DFT results

CuPtF6 (R-3)
functional: HSE06
largest spin moment on one atom: 0.872 μB

YGaF6 (R-3), on the lattice of InGaF6
functional: r²SCAN
lowest optical phonon at the zone centre (negative if imaginary): 132.5 cm⁻¹
mean electronic relative permittivity: 2.220
long-wavelength refractive index (mean over directions): 1.490
birefringence (extraordinary less ordinary index): 0.002